{"compound": "GeSiCSn", "space_group": "P3m1", "system": "(11-20) surface, 7.4 Å film", "method": "DFT (PBEsol)", "calculated smallest direct gap [eV]": 0.258}
{"compound": "Cs2SnI6", "space_group": "Fm-3m", "system": "neutral Cs vacancy, 36-atom cell", "method": "PBE0", "calculated widest gap near the Fermi level [eV]": 0.870, "calculated gap between filled and empty levels [eV]": 0.492, "largest spin moment on one atom [μB]": 0.031}